{"compound": "the gas-phase dissociative electron attachment e⁻ + ZrCl4(CO) → ZrCl4⁻ + CO", "method": "PBE0-D3(BJ)//ωB97X-D3(BJ)", "remark": "not checked against measurements", "thermodynamic threshold energy at 0 K [eV]": -1.31}
{"compound": "hydroxylated α-Al2O3(0001), with 15.3 bridging OH per nm²", "system": "band of the bend of CH bonded to two C and Hf (mixed with the C-C stretch of CH bonded to two C; the 3rd highest in wavenumber of 8 such; one mode per cell) at the reacting site after the step O-H* + Hf(MeCp)2Me(OMe) → O-Hf(MeCp)2(OMe)* + CH4, 1.4 nm² cell", "method": "PBEsol", "remark": "such values missed their lab check in r2SCAN+rVV10; the product may have lower forms", "harmonic frequency [cm^-1]": 1195}
{"compound": "single gas-phase pair of neutral Cs and Ta atoms", "system": "lowest electronic state found, head-on collision, by centre-of-mass energy", "method": "scalar-relativistic PBE0", "remark": "not checked against measurements; lacks spin-orbit coupling, which matters here", "apsis of the collision at 1 eV [angstrom]": 2.348, "apsis of the collision at 3 eV [angstrom]": 2.143, "apsis of the collision at 10 eV [angstrom]": 1.864, "apsis of the collision at 30 eV [angstrom]": 1.593, "apsis of the collision at 100 eV [angstrom]": 1.286}
{"compound": "Si", "space_group": "Fd-3m", "system": "cleavage along the (110) plane, cut between atomic planes 1.92 Å apart", "method": "r2SCAN", "remark": "on a k-mesh that may miss the band edges", "calculated band gap at large rigid separation [eV]": 0.00}